- tetragonal WRuIr2 (I-4m2): r²SCAN average DOS within approximately ±0.2 eV of the Fermi level 0.680 states/eV per atom, average vF 4.949 10⁵ m/s
- tetragonal Tl4H3F (I4/mmm), lattice parameters set to K4H3F values: PBEsol lowest zone-centre optic mode frequency (negative when imaginary) -703.7 1/cm
- orthorhombic LaPrSc2Pt4Zn2 (C222): r²SCAN formation energy -1.09 eV per atom
- monoclinic AlGaV2O8 (C2/m): PBEsol formation energy -2.42 eV per atom
- tetragonal CdHg2Zn2Se5 (I-4m2), +2% equibiaxial strain in (001), other strain components zero: PET-OMat-S (machine-learned potential) E_strained − E_unstrained 6.567 meV per atom, mean in-plane stress σ∥ (positive = tensile) 1.813 GPa
- tetragonal Na2ZnO2 (I4/mmm): PBEsol formation energy -1.34 eV per atom [expt.: Na2ZnO2 (phase not stated): formation enthalpy -188 kcal/mol (298 K)]
- monoclinic Sn2TiTe6 (C2/m): optB86b-vdW (remark: doubtful: it includes the strain energy of another functional's geometry) formation energy -0.28 eV per atom
- tetragonal MgCdSn2P4 (I-4): HSE06 ρ 4.102 g/cc, average nearest-neighbour interatomic distance 2.527 angstrom, a 5.915 angstrom, lattice parameter c 11.52 angstrom, average distance between Cd and its 4 nearest neighbours 2.583 angstrom, average distance between Mg and its 4 nearest neighbours 2.544 angstrom
- monoclinic TiPt2Se5Te (Cm): BEEF-vdW cell volume per atom 25.8 Å^3/atom
- tetragonal CaCd2ZnTe4 (I-4): PBEsol (remark: doubtful) ε(0) 10.3
- tetragonal Zr4V4SiGe3 (I4mm): PBEsol (remark: without LO-TO splitting) highest Γ-point phonon frequency 371 1/cm
- monoclinic GeIBr (C2/m): r²SCAN+rVV10 average of the 3 shortest interatomic distances from the I site 3.005 angstrom